First-principles data

1. 3C-SiC (F-43m), B on Si's site next to O on C's site: r²SCAN binding energy (positive if they attract) (B_Si(-1) + O_C(+2) → B_Si–O_C(+1)) 2.46 eV
2. hexagonal La2O3 (P-3m1, trigonal), Sr_La-V_O complex: HSE binding energy (positive if they attract) (Fermi level at mid-gap) 0.37 eV, binding energy (positive if they attract) (Fermi level at the conduction band's bottom) -0.22 eV, binding energy (positive if they attract) (between neutral defects) 3.85 eV
3. 2H-MoS2 (P63/mmc), Cl on S's site next to N on S's site: HSE binding energy (positive if they attract) (Cl_S(+1) + N_S(-1) → Cl_S–N_S(0)) 0.71 eV, binding energy (positive if they attract) (Cl_S(0) + N_S(-1) → Cl_S–N_S(-1)) 0.28 eV
4. monoclinic Ga2O3, C_O-Hf_Ga complex: r²SCAN (remark: C_O–Hf_Ga(+5) may not be converged; the host may rearrange around C_O–Hf_Ga(+5)) binding energy (positive if they attract) (C_O(+4) + Hf_Ga(+1) → C_O–Hf_Ga(+5)) -1.98 eV
5. α-quartz SiO2 (P3221, trigonal), C_O-Cu_i complex: HSE binding energy (positive if they attract) (Fermi level at mid-gap) 1.77 eV, binding energy (positive if they attract) (between neutral defects) 4.34 eV
6. alpha-Al2O3 (R-3c), N on O's site next to Zn on Al's site: r²SCAN binding energy (positive if they attract) (N_O(+2) + Zn_Al(0) → N_O–Zn_Al(+2)) 1.37 eV, binding energy (positive if they attract) (N_O(+1) + Zn_Al(-1) → N_O–Zn_Al(0)) 1.06 eV, binding energy (positive if they attract) (N_O(0) + Zn_Al(-1) → N_O–Zn_Al(-1)) 0.22 eV, binding energy (positive if they attract) (N_O(-1) + Zn_Al(-1) → N_O–Zn_Al(-2)) -0.64 eV
7. m-HfO2, C_O-S_O complex: HSE (remark: C_O–S_O(+4) may not be converged; a level of C_O–S_O may be missing) binding energy (positive if they attract) (C_O(+4) + S_O(0) → C_O–S_O(+4)) 1.29 eV
8. diamond-cubic Ge (Fd-3m), Bi on Ge's site next to Ga on Ge's site: HSE binding energy (positive if they attract) (Bi_Ge(+1) + Ga_Ge(-1) → Bi_Ge–Ga_Ge(0)) 0.44 eV
9. wurtzite GaN, Be_Ga-V_Ga complex: HSE (remark: Be_Ga–v_Ga(0) can rearrange into a lower defect; Be_Ga–v_Ga can rearrange into a lower defect) binding energy (positive if they attract) (Be_Ga(-1) + v_Ga(+1) → Be_Ga–v_Ga(0)) 0.61 eV
10. β-Si3N4, Mg_Si-O_i complex: PBE0 (remark: Mg_Si–O_i(+1) can rearrange into a lower defect; Mg_Si–O_i can rearrange into a lower defect) binding energy (positive if they attract) (Mg_Si(0) + O_i(+1) → Mg_Si–O_i(+1)) 1.63 eV
11. 2H-WSe2, O_Se-O_Se complex: r²SCAN binding energy (positive if they attract) (O_Se(0) + O_Se(0) → O_Se–O_Se(0)) 0.30 eV
12. CuAu-I ordered InGaAs2 (P-4m2), Be on Ga's site next to Sn on In's site, an ordered alloy: HSE (remark: Be_Ga–Sn_In(0) can rearrange into a lower defect) binding energy (positive if they attract) (Fermi level at the valence band's top) 0.27 eV, binding energy (positive if they attract) (Fermi level at mid-gap) 0.27 eV, binding energy (positive if they attract) (Fermi level at the conduction band's bottom) 0.27 eV, binding energy (positive if they attract) (between neutral defects) 0.89 eV